DFT results

With r2SCAN+rVV10, we obtain for Ba2Ag3ZnBi4 in P-4m2 an atomic volume of 28.7 A^3/atom.
With r2SCAN, we obtain for YAu2Zn2Ga in P-3m1 an electric field gradient Vzz at Y of -2.80 ×10²¹ V/m², an yttrium electric field gradient (EFG) asymmetry parameter of 0.00, an electric field gradient Vzz at Zn of 5.97 ×10²¹ V/m², a zinc electric field gradient (EFG) asymmetry parameter of 0.00, a Zn quadrupolar coupling constant CQ (absolute value) of 17.6 MHz and a highest zero-field quadrupole resonance frequency of the Zn nuclei of 5.28 MHz.
Calculations on Ta5Nb4Rh2 in C2/m with r2SCAN yield a mean Ta Bader volume of 17.1 Å^3, a mean Nb Bader volume of 16.1 Å^3 and a mean Rh Bader volume of 19.7 Å^3.
With r2SCAN+rVV10, we obtain for C18H13BF2N2O3 in P-1 an atomic volume of 9.4 A^3/atom.
With r2SCAN, we obtain for KAmO2(CO3) in P63/mmc a number of electrons in occupied 3p states per K atom of 6.0, a centre of gravity of the occupied K 3p states with respect to the top of the valence band of -13.69 eV, a number of electrons in occupied 6d states per Am atom of 1.4, a centre of gravity of the occupied Am 6d states with respect to the top of the valence band of -5.41 eV, a number of electrons in occupied 5f states per Am atom of 6.1 and a centre of gravity of the occupied Am 5f states with respect to the top of the valence band of -2.28 eV.
With r2SCAN shifted to the HSE06 gap, we obtain for Li2DyTmSe4 in P2/m a RI (589 nm, ⊥ bc plane) of 2.53, a nb(589 nm) of 2.68 and a refractive index for 589 nm light polarised parallel to the c-axis of 2.69.
Calculations on C14H14N4O2 in P21/c with r2SCAN+rVV10 yield an electric field gradient Vzz at O of -14.8 ×10²¹ V/m², an oxygen electric field gradient (EFG) asymmetry parameter of 0.26, an O quadrupolar coupling constant CQ (absolute value) of 9.16 MHz and a highest zero-field quadrupole resonance frequency of the O nuclei of 2.71 MHz.
With HSE06, we obtain for Na2NiRh2Se6 in C2/m a calculated lowest direct bandgap of 1.09 eV, a calculated band gap including spin-orbit coupling of 0.65 eV and a calculated smallest same-k valence-to-conduction gap with SOC of 0.95 eV.
Calculations on Y5Ge2Sb2 in Cmce with r2SCAN+rVV10 yield a λ at the reflectance dip of 410 nm and a R at the reflectance dip of 37 %.
With r2SCAN+rVV10 shifted to the HSE06 gap, we obtain for C12H14BiBr5N2 in P21 a calculated excess of the optical onset over the energy gap of 0.25 eV, an E_onset (direct absorption, α = 10/μm) of 2.58 eV, a direct-transition absorption coefficient α(589 nm) of 0.00 per μm and an ideal solar cell efficiency for a 0.5 μm thick absorber with direct absorption only of 12.2 %.
With r2SCAN, we obtain for NaAgHfF6 in P-31c a formation energy from the elements of -3.19 eV per atom.
With r2SCAN+rVV10, we obtain for hcp Ar in P63/mmc an energy above the convex hull of 0.0 meV atom⁻¹, an E_coh of 0.11 eV per atom and a density of 1.90 g/cm³. In experiments on Ar (fcc, Fm-3m), the cohesive energy is 7.7 kJ/mol, or 0.0798 eV per atom and the density is 1.77 g/cm³.
With r2SCAN, we obtain for CaRu6As4 in P-6m2 an ε2^inter(0.5 eV) of 62, an ε2^inter(0.75 eV) of 52, an ε2^inter(1 eV) of 38, an ε2^inter(1.25 eV) of 33, an ε2^inter(1.5 eV) of 26 and an ε2^inter(2 eV) of 20.
Calculations on Ba2SrPuO6 in P21/c with HSE06 yield a calculated energy gap of 2.82 eV.
With r2SCAN, we obtain for RaBi2F8 in C2/m an atomic volume of 15.6 A^3/atom.
Calculations on SrLa3Rh8 in R3m with r2SCAN yield a volume-specific absorption cross-section σ_abs/V of a small sphere in H₂O (400–700 nm) of 15 μm²/μm³ and a volume-specific absorption cross-section σ_abs/V of a small sphere in H₂O (700–1350 nm) of 3.2 μm²/μm³.
With r2SCAN, we obtain for Mn2Pd9Zn in P4/mmm a d ln M/d ln V of 0.28 and a bulk modulus of elasticity of 164 GPa.
Calculations on indium phosphate in Pnma with r2SCAN yield an electron DOS effective mass of 0.41 mₑ, an effective density of states at the conduction band edge at 300 K of 6.7e+18 cm⁻³, a spacing of the two lowest CBs of 1.69 eV, an effective mass (holes) of 2.2 mₑ, a valence-band density-of-states effective mass of 6.9 mₑ and an effective DOS Nv (T = 300 K) of 4.5e+20 cm⁻³.
With HSE06, we obtain for Tl2Sn3Se6 in C2/m a calculated energy gap of 0.00 eV.
Calculations on C8H12O2 in P-1 with r2SCAN+rVV10 yield an elastic tensor component C44 of 10.5 GPa, an elastic tensor component C55 of 8.7 GPa, an elastic tensor component C66 of 5.6 GPa, an elastic tensor component C14 of -2.7 GPa, an elastic tensor component C15 of 3.5 GPa and an elastic tensor component C16 of 0.1 GPa.
With r2SCAN, we obtain for PtAgAuZn in P4mm an ε2^inter(0.5 eV) of 39, an ε2^inter(0.75 eV) of 31, an ε2^inter(1 eV) of 27, an ε2^inter(1.25 eV) of 26, an ε2^inter(1.5 eV) of 20 and an ε2^inter(2 eV) of 11.
With r2SCAN, we obtain for LaRu2Ge2 in I4/mmm an ε2^inter(3 eV) of 12 and an ε2^inter(5 eV) of 9.7.
Calculations on ScPd4Zn5 in P4/mmm with r2SCAN yield an average Bader charge of Sc of 1.36 e, an average Bader charge of Pd of -0.52 e and an average Bader charge of Zn of 0.14 e.
With r2SCAN, we obtain for KGaGeO4 in P31c a CBM effective mass of 0.42 mₑ.